Ruddlesden-Popper Ti2Ca3O7 (100); DFT-r2SCAN; ionization potential: 4.63 eV
HgRb2AsI6 (111) (space group Fm-3m); r²SCAN+rVV10; ionization potential: 5.73 eV